At the r2SCAN level, MgPo (space group F-43m) (remark: without LO-TO splitting) shows a highest zone-center phonon frequency of 220 cm-1.

According to HSEsol+SOC, orthorhombic PdAuCuIn (space group Pmmm) has a density of states within about 0.2 eV of the Fermi level of 0.310 states/eV per atom and a mean Fermi velocity of 8.756 10⁵ m/s.

At the BEEF-vdW level, rhombohedral LaPd2Au (space group R-3m) shows a formation energy of -0.71 eV/atom.

According to rVV10, Sc2In2Se5S (space group Cm) (on the lattice of Y2In2Se5S) (remark: without LO-TO splitting) has a highest zone-center phonon frequency of 256 cm-1.

At the PBEsol level, rhombohedral BiFeO3 (space group R3c) (-1% uniaxial strain along [0001]) (remark: without LO-TO splitting) shows a highest zone-center phonon frequency of 564 cm-1. Experimentally, unstrained BiFeO3 (rhombohedral R3c) has a highest zone-centre phonon of 525 cm⁻¹ (bulk sample, E mode, Raman spectroscopy).

At the r2SCAN level, tetragonal Ni3Sb (space group I4/mmm) shows a resistivity from phonons at 300 K (in the basal plane) of 15.13 μΩ cm, a resistivity from phonons at 300 K (along c) of 11.11 μΩ cm, an electron-phonon coupling constant λ of 0.294 and an electrons' mean free path at 300 K of 6.191 nm.

According to PBEsol, Sr4SnGeO8 (space group C2/m) has a lowest optical phonon at the zone centre (negative if imaginary) of 14.38 cm⁻¹, a mean electronic relative permittivity of 4.055 and a long-wavelength refractive index (mean over directions) of 2.014.

According to LDA, W2IrCu (space group Cmmm) has a density of states within about 0.2 eV of the Fermi level of 0.626 states/eV per atom.

At the rev-vdW-DF2 level, cubic TiNbAl4 (space group F-43m) shows a lowest optical phonon at the zone centre (negative if imaginary) of 107.3 cm⁻¹.

At the PET-OMAD-S (machine-learned potential) level, monoclinic BaSb (space group C2/m) shows a bulk modulus of 30 GPa.

At the HSE06 level, Rb2Pd3Se4 (space group Fmmm) (on the lattice of Cs2Pd3Se4) shows a lowest optical phonon at the zone centre (negative if imaginary) of 31.90 cm⁻¹.

According to r2SCAN, tetragonal Sc3Cu2Zn (space group P4/mmm) ([110] axis strained uniaxially by +1%) has a volume of 17.5 Å³/atom.

At the PBEsol level, cubic Ni4SnSiO8 (space group F-43m) (P = 4 GPa) shows a largest spin moment on one atom of 1.554 μB.

At the r2SCAN+SOC level, tetragonal TaPt8 (space group I4/mmm) shows a density of states within about 0.2 eV of the Fermi level of 0.822 states/eV per atom.

According to PBEsol on HSE06 bands+SOC, rhombohedral CdInPS (space group R3m) ([0001] axis strained uniaxially by +2.4%) (remark: doubtful) has an electron mobility at 300 K (mean over directions) of 1173 cm²/(V s), an electron mobility at 300 K (along the stress) of 1200 cm²/(V s), an electron mobility at 300 K (across the stress, on average) of 1159 cm²/(V s), a hole mobility at 300 K (mean over directions) of 92.22 cm²/(V s), a hole mobility at 300 K (along the stress) of 23.94 cm²/(V s) and a hole mobility at 300 K (across the stress, on average) of 126.4 cm²/(V s).

According to PET-MAD-S 1.6 (machine-learned potential), Nb5Pt3 (space group Cmmm) (remark: doubtful: it relaxed to a cell whose proportions differ from the given one's by over 8%) has a shear modulus (Hill average) of 56.49 GPa, a Young's modulus (Hill average) of 154.0 GPa, a Poisson's ratio (Hill average) of 0.363, a longitudinal speed of sound in a polycrystal of 4.505 km/s, a transverse speed of sound in a polycrystal of 2.091 km/s and an elastic Debye temperature of 273.4 K.

According to r2SCAN, monoclinic ordered Hg0.5Zn0.5Se (space group Cm) has a shortest distance from Hg to its first shell of neighbours of 2.662 Å and a longest distance from Hg to its first shell of neighbours of 2.671 Å.

At the r2SCAN level, tetragonal CaMg2Pt2 (space group I4/mmm) (at the lattice parameters of CaMg2Au2) shows a density of states within about 0.2 eV of the Fermi level of 0.352 states/eV per atom, a Drude plasma energy (mean over directions) of 5.201 eV, a Drude plasma energy (in the basal plane) of 4.198 eV, a Drude plasma energy (along c) of 6.774 eV, a resistivity times mean free path, ρλ (mean over directions) of 15.48 10⁻¹⁶ Ω m² and a resistivity times mean free path, ρλ (in the basal plane) of 23.25 10⁻¹⁶ Ω m².

At the r2SCAN level, tetragonal CsLiHgS2 (space group I-4m2) shows a formation energy of -1.05 eV/atom.

According to r2SCAN-L, trigonal YPd2AgGa2 (space group P-3m1) has a volume of 18.1 Å³/atom.

According to r2SCAN+rVV10, monoclinic MoF2Cl2 (space group P2/c) (P = 4.5 GPa) has a lattice constant a of 4.631 Å, a lattice constant b of 7.587 Å, a lattice constant c of 4.889 Å, a density of 3.965 g/cm³, a mean distance to the nearest neighbour of 2.056 Å and a mean distance from the Mo site to its 6 nearest neighbours of 2.118 Å.

At the r2SCAN level, tetragonal BaCaSn (space group P4/nmm) shows a mean electron effective mass of 0.17 m_e.

According to HSEsol, rhombohedral ZnAlAsS (space group R3m) ((10-10) plane strained biaxially by +2%) has a theoretical smallest direct gap of 1.860 eV.

At the r2SCAN+D3(BJ)-ATM level, rhombohedral SrCdSn2O6 (space group R3) shows a formation energy of -2.07 eV/atom.

At the QSGW level, rhombohedral ZnY2GeO6 (space group R-3) shows a theoretical smallest direct gap of 7.226 eV.

According to LDA, tetragonal Co4NiPd3Si4 (space group I-42m) (remark: doubtful: it includes the strain energy of another functional's geometry) has a formation energy of -0.29 eV/atom.

At the r2SCAN level, tetragonal Rb2SF4Br2 (space group I4/mmm) shows a formation energy of -1.83 eV/atom.

According to RPA@r2SCAN, hexagonal RbAgS (space group P-6m2) has a formation energy of -0.81 eV/atom.

At the r2SCAN+SOC level, monoclinic Sr4PbTe3Se2 (space group Cm) (remark: doubtful: it includes the strain energy of another functional's geometry) shows an energy of mixing from Sr4PbSe5 and Sr4PbTe5 in the I4/m structure of 18.69 meV/atom.

According to GFN1-xTB (tight binding), hexagonal ordered Ge0.5Si0.5C (space group P-6m2) (P = 4.5 GPa) has a volume of 15.3 Å³/atom.

According to r2SCAN+rVV10, Ti3ReNi2 (space group P4/mmm) (-3% uniaxial strain along [100]) (remark: doubtful) has an energy relative to the unstrained cell of 7.779 meV/atom.

At the PBEsol level, orthorhombic Pb2Ga2O5 (space group Ima2) shows a bulk modulus of 120 GPa.